NaGdSiS4 (No. 4)
functional: HSE06
calculated band gap: 3.7 eV

NiPt12Ga3 (No. 123)
functional: r2SCAN
states at the Fermi level: 0.91 per eV per atom